Formula  Symmetry  Case  Theory  net magnetization [μB/atom]
RuWO5  I4mm  +2.25% shear strain between [100] and [001]  PBE  0.00
AuCoErB2  I-4m2, no. 119  keeping the ErCoCuB2 lattice  PBE  0.50